First-principles data

A Zn atom (bonded to 4 O; to 3 O without the defect; 3.78 Å from the defect) at an O vacancy with one H 2.5 Å away (charge -1; as H on metal; the missing O was bonded to 1 Ga and 3 Zn; the metals nearest to the vacant site are Ga at 1.6 Å, Zn at 1.6 Å, Zn at 1.7 Å, Zn at 2.5 Å and Ga at 3.2 Å) in amorphous Ga-Zn oxide (Ga:Zn = 1:5) was studied in HSE06 on r2SCAN geometries (remark: such values missed their lab check; a learned potential made the glass; metals trap two of the electrons, and in HSE06 such forms are almost never as stable as charge +1), where its nuclear quadrupole coupling constant C_Q of ⁶⁷Zn equals 42.0 MHz.
Within LAK on r2SCAN geometries, a Zn atom (bonded to 4 O; 3.89 Å from the defect) at an O vacancy (charge +2; the missing O was bonded to 3 In and 1 Zn; nearest metals In at 2.3 Å, In at 2.5 Å, In at 2.6 Å, In at 2.8 Å and Zn at 2.9 Å) in amorphous In-Zn-O with In:Zn = 2:1 (remark: such values missed their lab check; a learned potential made the glass; includes a lasting rearrangement of the glass) is found to have a nuclear quadrupole coupling constant C_Q of ⁶⁷Zn of 47.4 MHz.
Within HSE06 on r2SCAN geometries, a Zn atom (with a share of the trapped electrons; neighbours O at 1.90, 1.97 and 2.03 Å; nearest metal Ga at 2.46 Å; 1.51 Å from the defect) at an O vacancy (charge 0; the missing O was bonded to 2 Ga and 1 Zn; nearest metals Zn at 1.5 Å, Ga at 1.6 Å, Ga at 1.8 Å, Ga at 3.1 Å and Ga at 3.3 Å) in amorphous Ga-Zn-O with Ga:Zn = 2:1 (remark: such values missed their lab check; a learned potential made the glass; the sign means little, as η is near 1) is found to have a nuclear quadrupole coupling constant C_Q of ⁶⁷Zn of 15.8 MHz and an EFG asymmetry parameter η of 0.98.
Within HSE06 on r2SCAN geometries, a Zn atom (bonded to 4 O and 1 H; to 4 O without the defect; 1.83 Å from the defect) at interstitial H (charge -1; as H on metal; nearest metals Zn at 1.5 Å, Zn at 1.8 Å, Zn at 2.1 Å, Zn at 2.7 Å and Zn at 3.1 Å) in amorphous In-Zn-O with In:Zn = 1:3 (remark: such values missed their lab check; a learned potential made the glass; usually not the lowest form at this charge) is found to have a nuclear quadrupole coupling constant C_Q of ⁶⁷Zn of -18.9 MHz.